Calculated properties

Q: What does rev-vdW-DF2//r2SCAN+rVV10 give for bis(2,4-dimethylpentadienyl)ruthenium adsorbed on a full inhibitor layer of acetic acid (bound by AcOH + OH* → C2H3O2* + H2O; 3.4 per nm²) on amorphous SiO2 with 4.1 OH per nm² (1.45 nm² cell) (remark: not checked against measurements; one patch of a glass that a learned potential made; the slab has a lower form)?
A: The energy of molecular adsorption, with negative values meaning bound is -0.68 eV.

Task: estimate the r2SCAN+rVV10 result for MoO2Br2 adsorbed on a full inhibitor layer of acetic acid (bound by AcOH → C2H3O* + O* + ½ H2; 3.9 per nm²), less one molecule per cell, on bare Mo(110) (1.54 nm² cell) (remark: not checked against measurements).
Answer: energy of molecular adsorption, with negative values meaning bound -3.12 eV

Q: What does optB88-vdW//r2SCAN+rVV10 give for bis(ethylcyclopentadienyl)ruthenium adsorbed on a full inhibitor layer of acetic acid (bound by AcOH + NH2* → C2H3O2* + NH3; 4.3 per nm²) on a-Si3N4 surface bearing 4.3 NH2 groups and 4.3 NH groups per nm² (A = 1.16 nm² per cell) (remark: not checked against measurements; one patch of a glass that a learned potential made; the slab has a lower form)?
A: The energy of molecular adsorption, with negative values meaning bound is -1.04 eV.

Q: What does r2SCAN+rVV10 give for tetrakis(ethylmethylamido)hafnium adsorbed on amorphous HfO2 with 6.7 OH/nm² (A = 1.19 nm² per cell) (remark: not checked against measurements; a lower, reacted state exists; crowded by its periodic images; includes a rearrangement of the surface; one patch of a glass that a learned potential made)?
A: The energy of molecular adsorption, with negative values meaning bound is -2.19 eV.

Q: What does r2SCAN+rVV10 give for (cyclopentadienyl)trimethoxohafnium adsorbed on AlN(0001), with NH2 on three in four of the top Al atoms and NH3 on the rest (1.00 nm² cell) (remark: not checked against measurements; the polar slab has an unscreened field)?
A: The energy of molecular adsorption, with negative values meaning bound is -0.80 eV.

Q: What does rev-vdW-DF2//r2SCAN+rVV10 give for tetrakis(dimethylamido)hafnium adsorbed on a full inhibitor layer of butanethiol (bound by BuSH → C4H9* + S* + ½ H2; 2.7 per nm²) on bare W(110) (1.48 nm² cell) (remark: not checked against measurements)?
A: The energy of molecular adsorption, with negative values meaning bound is -0.77 eV.

Task: estimate the r2SCAN+rVV10 result for AlCl3 adsorbed on a full inhibitor layer of aniline (bound by aniline → C6H6N* + ½ H2; 1.9 per nm²) on bare Ru(0001) surface (A = 1.57 nm² per cell) (remark: not checked against measurements).
Answer: energy of molecular adsorption, with negative values meaning bound -2.71 eV

Q: What does HSE06-D3(BJ)//r2SCAN+rVV10 give for bis(cyclopentadienyl)dihydridomolybdenum adsorbed on amorphous Al2O3 with 7.2 OH per nm² (1.11 nm² cell) (remark: not checked against measurements; one patch of a glass that a learned potential made; the slab has a lower form)?
A: The energy of molecular adsorption, with negative values meaning bound is -1.23 eV.

Task: estimate the ωB97M-V//r2SCAN+rVV10 result for SnCl4 adsorbed on Si(100)-(2×1) with two Cl per dimer, one on each dimer atom (A = 1.18 nm² per cell) (remark: not checked against measurements).
Answer: energy of molecular adsorption, with negative values meaning bound -0.37 eV

Task: estimate the r2SCAN+rVV10 result for tetrakis(dimethylamido)hafnium adsorbed on a full inhibitor layer of 3-hexyne (bound by hexyne + H* → C6H11*; 2.8 per nm²), less one molecule per cell, on Cu2O(100) model of the Cu native oxide, with 5.6 bridging OH sites per nm² (A = 1.43 nm² per cell) (remark: not checked against measurements).
Answer: energy of molecular adsorption, with negative values meaning bound -0.85 eV

Q: What does HSE06-D3(BJ)//r2SCAN+rVV10 give for H2 adsorbed on a full inhibitor layer of aniline (bound by aniline + OH* → C6H6N* + H2O; 2.7 per nm²) on amorphous TiO2 with 4.1 OH/nm² (A = 1.46 nm² per cell) (remark: r2SCAN+rVV10 missed its lab check on layers' densities and losses; one patch of a glass that a learned potential made)?
A: The energy of molecular adsorption, with negative values meaning bound is -0.17 eV.

Q: What does r2SCAN+rVV10 give for bis(cyclopentadienyl)ruthenium adsorbed on a full inhibitor layer of butanethiol (bound by BuSH → C4H9S* + ½ H2; 5.6 per nm²), less one molecule per cell, on pristine TiN(100) (A = 1.78 nm² per cell) (remark: not checked against measurements; the reference layer relaxed to a lower form)?
A: The energy of molecular adsorption, with negative values meaning bound is -0.54 eV.

Q: What does r2SCAN+rVV10 give for HfI4 adsorbed on a full inhibitor layer of acetylacetone (enol) (bound by Hacac → C5H7O2* + ½ H2; 2.7 per nm²), less one molecule per cell, on bare Cu(111) surface (A = 1.48 nm² per cell) (remark: not checked against measurements; the inhibitors move aside, over an unknown barrier)?
A: The energy of molecular adsorption, with negative values meaning bound is -3.62 eV.

Task: estimate the HSE06-D3(BJ)//r2SCAN+rVV10 result for HfCl4 adsorbed on amorphous Si2N2O with 1.7 NH2, 3.4 OH and 3.4 NH per nm² (1.18 nm² cell) (remark: not checked against measurements; includes a surface proton's move; one patch of a glass that a learned potential made; the slab has a lower form).
Answer: energy of molecular adsorption, with negative values meaning bound -2.07 eV